First-principles data

Within vdW-DF2, the Si2Cl6 + bare TiN(111) (Ti-terminated) system (coverage 1.08 per nm², reacted: split into Si2 (on Ti) and 6 × Cl (on Ti), 6 Si-Cl bonds opened) (remark: the same calculation in r2SCAN+rVV10 missed its lab check; other products may be lower) is found to have a reactive chemisorption energy, gas-phase reference (negative = exothermic) of -12.20 eV.
Within HSE06-D3//r2SCAN+rVV10, H2O2 adsorbed on Si(100)-(2×1), with one NH2 and one H on each dimer, and every NH2 on the same side of the row (coverage 0.85 per nm², reacted: split into OH2 (unbound) and O (on Si), 1 O-O and 1 O-H bonds opened and 1 O-H bond formed) (remark: not checked against measurements; other products may be lower) is found to have a reactive chemisorption energy, gas-phase reference (negative = exothermic) of -5.82 eV.
AlMe3 adsorbed on bare monoclinic HfO2(001) (coverage 0.95 per nm², reacted: split into AlC2H6 (on Hf and O) and CH3 (on Hf), 1 Al-C bond opened) was studied in HSE06-D3//r2SCAN+rVV10 (remark: not checked against measurements; counts from the monomer, though the vapour can be largely dimers; the surface is metastable, as it has a lower form; other products may be lower), where its reactive chemisorption energy, gas-phase reference (negative = exothermic) equals -3.93 eV.
atomic N adsorbed on α-cristobalite SiO2(101) with 4.9 F per nm² (coverage 0.61 per nm², reacted: NO (with O from the surface, on Si)) was studied in RPBE-D3//r2SCAN+rVV10 (remark: not checked against measurements; other products may be lower), where its reactive chemisorption energy, gas-phase reference (negative = exothermic) equals -0.95 eV.
Within RPBE-D3//r2SCAN+rVV10, BCl3 on bare tetragonal rutile SnO2(110) (coverage 0.78 per nm², reacted: split into BCl2 (on O and Sn) and Cl (on Sn), 1 B-Cl bond opened) (remark: not checked against measurements; depends on the slab's thickness; other products may be lower) is found to have a reactive chemisorption energy, gas-phase reference (negative = exothermic) of -2.51 eV.
Within RPBE-D3//r2SCAN+rVV10, atomic N adsorbed on 4H-SiC(0001), with one OH on each top Si atom (coverage 1.02 per nm², reacted: NH (with H from the surface, on O)) (remark: not checked against measurements; an idealized termination; other products may be lower) is found to have a reactive chemisorption energy, gas-phase reference (negative = exothermic) of -1.60 eV.
acetylacetone (enol) adsorbed on fluorinated bixbyite Y2O3(111), with 3.1 bridging F per nm² (coverage 0.52 per nm², reacted: split into C5H7O2 (on Y) and H (on O), 1 O-H bond opened) was studied in r2SCAN+rVV10 (remark: not checked against measurements; other products may be lower), where its reactive chemisorption energy, gas-phase reference (negative = exothermic) equals -2.65 eV.
Within RPBE, MeSH adsorbed on bare Ru(0001) (coverage 0.99 per nm², reacted: split into CH3S (on Ru) and H (on Ru), 1 S-H bond opened) (remark: the same calculation in r2SCAN+rVV10 missed its lab check; other products may be lower) is found to have a reactive chemisorption energy, gas-phase reference (negative = exothermic) of -2.14 eV.
hexafluorobutadiene adsorbed on bare Mo(110) (coverage 0.89 per nm², reacted: split into C4F4 (on Mo) and 2 × F (on Mo), 2 C-F bonds opened) was studied in r2SCAN+rVV10 (remark: this method missed its lab check; other products may be lower), where its reactive chemisorption energy, gas-phase reference (negative = exothermic) equals -7.80 eV.
AlMe2Cl adsorbed on GaN(0001), with three F for every four top Ga atoms (coverage 0.95 per nm², reacted: split into AlC2H6 (on F and Ga) and Cl (on Ga), 1 Al-Cl bond opened) was studied in rev-vdW-DF2//r2SCAN+rVV10 (remark: not checked against measurements; the slab has an unscreened polarization field; counts from the monomer, though the vapour can be largely dimers; other products may be lower), where its reactive chemisorption energy, gas-phase reference (negative = exothermic) equals -3.48 eV.
WOCl4 adsorbed on the clean W(110) surface (coverage 0.88 per nm², reacted: split into WOCl (on W) and 3 × Cl (on W), 3 W-Cl bonds opened) was studied in vdW-DF2 (remark: the same calculation in r2SCAN+rVV10 missed its lab check; other products may be lower), where its reactive chemisorption energy, gas-phase reference (negative = exothermic) equals -5.59 eV.
Within r2SCAN+rVV10, AlMe3 adsorbed on fluorinated α-Al2O3(0001), with 5.1 terminal F and 5.1 bridging F per nm² (coverage 0.73 per nm², reacted: split into AlC2H6 (on F) and CH3 (on Al), 1 Al-C bond opened) (remark: not checked against measurements; counts from the monomer, though the vapour can be largely dimers; other products may be lower) is found to have a reactive chemisorption energy, gas-phase reference (negative = exothermic) of -2.41 eV.
SiCl4 on clean Ge(100)-p(2×2) with buckled dimers (coverage 0.78 per nm², reacted: split into SiCl3 (on Ge) and Cl (on Ge), 1 Si-Cl bond opened) was studied in HSE06-D3//r2SCAN+rVV10 (remark: the same calculation in r2SCAN+rVV10 missed its lab check; other products may be lower), where its reactive chemisorption energy, gas-phase reference (negative = exothermic) equals -2.00 eV.
Within RPBE, Cl2 adsorbed on a bare RuAl(110) slab (coverage 1.00 per nm², reacted: split into 2 × Cl (on Al and Ru), 1 Cl-Cl bond opened) (remark: the same calculation in r2SCAN+rVV10 missed its lab check) is found to have a reactive chemisorption energy, gas-phase reference (negative = exothermic) of -3.82 eV.
Within RPBE-D3//r2SCAN+rVV10, acetic acid adsorbed on bare amorphous InGaZnO4 (coverage 0.86 per nm², reacted: split into C2H3O2 (on In and Zn) and H (on O), 1 O-H bond opened) (remark: not checked against measurements; one small patch, and a learned potential made the glass; other products may be lower) is found to have a reactive chemisorption energy, gas-phase reference (negative = exothermic) of -1.86 eV.
Within rev-vdW-DF2, H2Se adsorbed on a bare NiAl(110) slab (coverage 1.08 per nm², reacted: split into Se (on Al and Ni) and 2 × H (on Ni), 2 Se-H bonds opened) (remark: the same calculation in r2SCAN+rVV10 missed its lab check; other products may be lower) is found to have a reactive chemisorption energy, gas-phase reference (negative = exothermic) of -2.77 eV.
Within RPBE-D3//r2SCAN+rVV10, hydroxylated anatase TiO2(001) (4.7 terminal OH per nm²) with adsorbed BH3 (coverage 0.78 per nm², reacted: split into BH (on O) and H2 (unbound), 2 B-H bonds opened and 1 H-H bond formed) (remark: not checked against measurements; electrons probably enter the slab's conduction band, so it's sensitive to the cell and method; the real surface's reconstruction is left out; counts from the monomer, though the vapour can be largely dimers; other products may be lower) is found to have a reactive chemisorption energy, gas-phase reference (negative = exothermic) of -1.35 eV.
Within rev-vdW-DF2, SiH4 adsorbed on the clean Pd(111) surface (coverage 0.95 per nm², reacted: split into SiH (on Pd) and 3 × H (on Pd), 3 Si-H bonds opened) (remark: the same calculation in r2SCAN+rVV10 missed its lab check) is found to have a reactive chemisorption energy, gas-phase reference (negative = exothermic) of -3.24 eV.
O3 adsorbed on a bare GaAs(110) slab (coverage 0.74 per nm², reacted: split into O2 (on As and Ga) and O (on Ga), 1 O-O bond opened) was studied in RPBE-D3//r2SCAN+rVV10 (remark: the same calculation in r2SCAN+rVV10 missed its lab check; other products may be lower), where its reactive chemisorption energy, gas-phase reference (negative = exothermic) equals -4.17 eV.
XeF2 on defective single-layer MoS2 (unsupported), with 1 in 16 S sites of the top S layer vacant (coverage 0.72 per nm², reacted: split into Xe (unbound), F (on S) and F (on Mo), 2 Xe-F bonds opened) was studied in rev-vdW-DF2//r2SCAN+rVV10 (remark: not checked against measurements; other products may be lower), where its reactive chemisorption energy, gas-phase reference (negative = exothermic) equals -3.25 eV.
adsorbed SnCl4 on the clean (001) surface of C54-TiSi2 (coverage 0.64 per nm², reacted: split into SnCl2 (on Si and Ti) and 2 × Cl (on Ti), 2 Sn-Cl bonds opened) was studied in optB88-vdW (remark: not checked against measurements; the thin slab distorts; the surface is metastable, as it has a lower form; other products may be lower), where its reactive chemisorption energy, gas-phase reference (negative = exothermic) equals -6.86 eV.
BCl3 on the bare (10-10) surface of wurtzite ZnO (coverage 0.75 per nm², reacted: split into BCl2 (on O and Zn) and Cl (on Zn), 1 B-Cl bond opened) was studied in RPBE-D3//r2SCAN+rVV10 (remark: not checked against measurements; other products may be lower), where its reactive chemisorption energy, gas-phase reference (negative = exothermic) equals -2.69 eV.
EtSH adsorbed on bare hexagonal La2O3(0001) (coverage 0.83 per nm², reacted: split into C2H5S (on La) and H (on O), 1 S-H bond opened) was studied in rev-vdW-DF2//r2SCAN+rVV10 (remark: not checked against measurements; other products may be lower), where its reactive chemisorption energy, gas-phase reference (negative = exothermic) equals -1.08 eV.
NF3/Cl/Si0.5Ge0.5(100)-(2×1) with 1 ML Cl, i.e. one Cl per surface dimer atom (coverage 0.82 per nm², reacted: split into NF (on Ge and Si), F (on Si) and F (on Ge), 2 F-N bonds opened) was studied in ωB97M-V//r2SCAN+rVV10 (remark: not checked against measurements; one random arrangement of the alloy; other products may be lower), where its reactive chemisorption energy, gas-phase reference (negative = exothermic) equals -5.54 eV.
SiH2Cl2 adsorbed on fluorinated bixbyite In2O3(111), with 3.4 bridging F per nm² (coverage 0.56 per nm², reacted: split into SiH2Cl (on O) and Cl (on In), 1 Si-Cl bond opened) was studied in ωB97M-V//r2SCAN+rVV10 (remark: not checked against measurements; other products may be lower), where its reactive chemisorption energy, gas-phase reference (negative = exothermic) equals -1.85 eV.